Simulation summary

TbCrO4 (terbium chromate(V)) (I41/amd, No. 141) by DFT-PBE → ΔE_f -2.64 eV/atom
AuInTe2 (Ibam, No. 72) by r²SCAN+rVV10 → ΔE_f -0.27 eV/atom
LaMnN2 (Pmmn) by DFT (r2SCAN) → ΔE_f -1.15 eV/atom
KCaScS3 (P21/m, No. 11) by r²SCAN+rVV10 → ΔE_f -2.07 eV/atom
K2CoF4 (potassium tetrafluorocobaltate(II)) (I4/mmm, No. 139) by r²SCAN+U → ΔE_f -2.61 eV/atom
pyrite-type rhodium diselenide by DFT-PBE → ΔE_f -0.40 eV/atom
Ru3O5F (Pmn21, No. 31) by DFT-PBE → ΔE_f -1.08 eV/atom
Ta3VO6 (P-1, No. 2) by DFT-PBE → ΔE_f -2.38 eV/atom
HfNF (P4/nmm, No. 129) by DFT (r2SCAN) → ΔE_f -2.81 eV/atom
HfRe2B (Pnma) by DFT (r2SCAN) → ΔE_f -0.47 eV/atom
Mg3Au2Ga4 (I4/mmm) by DFT-PBE → ΔE_f -0.28 eV/atom
NaYb4O4F (I4/m, No. 87) by DFT (r2SCAN) → ΔE_f -3.03 eV/atom
TiH (titanium monohydride) (P-42m, No. 111) by DFT (r2SCAN) → ΔE_f -0.39 eV/atom
KCaBi (P4/nmm) by DFT-PBE → ΔE_f -0.71 eV/atom
Fe4AsSe7 (R3, No. 146) by DFT (r2SCAN) → ΔE_f -0.23 eV/atom
MgWTcO6 (P-421m, No. 113) by r²SCAN+U → ΔE_f -2.29 eV/atom
Zr2WB3 (Cmcm, No. 63) by DFT-PBE → ΔE_f -0.64 eV/atom
LaPtSb (P63mc) by r²SCAN+rVV10 → ΔE_f -1.28 eV/atom
Sc7ZrTi (Ama2, No. 40) by DFT-PBE → ΔE_f 0.02 eV/atom
KAuTe (P63/mmc, No. 194) by DFT (r2SCAN) → ΔE_f -0.78 eV/atom
EuGdO2Br (C2/m, No. 12) by DFT-PBE → ΔE_f -2.94 eV/atom
Eu2BiO2 (I4/mmm) by DFT (r2SCAN) → ΔE_f -2.42 eV/atom
Ruddlesden-Popper barium orthostannate by DFT-PBE → ΔE_f -2.34 eV/atom
cubic Laves phase HfCr2 by DFT-PBE → ΔE_f -0.10 eV/atom
Mn8CoGa (Pmn21, No. 31) by DFT (r2SCAN) → ΔE_f -0.09 eV/atom
HgCl (mercurous chloride) (P-1, No. 2) by r²SCAN+rVV10 → ΔE_f -0.72 eV/atom; vs measured: Hg2Cl2 (calomel, I4/mmm): formation enthalpy -265.37 kJ/mol (298 K)
NaBF4 (sodium tetrafluoroborate) (F-43m, No. 216) by DFT-PBE → ΔE_f -2.83 eV/atom; vs measured: NaBF4 (Cmcm): formation enthalpy -1844.7 kJ/mol (298 K)
Sc3BC4 (C2/m, No. 12), nonmagnetic calculation by DFT (r2SCAN) → ΔE_f -0.28 eV/atom
VNi8Ga (P4/m, No. 83) by r²SCAN+rVV10 → ΔE_f -0.16 eV/atom
BaTcP (P4/nmm) by DFT-PBEsol → ΔE_f -0.75 eV/atom
CsNaF2 (P4/nmm, No. 129) by DFT (r2SCAN) → ΔE_f -2.88 eV/atom
HoAuSi (P63mc, No. 186) by DFT-PBE → ΔE_f -0.82 eV/atom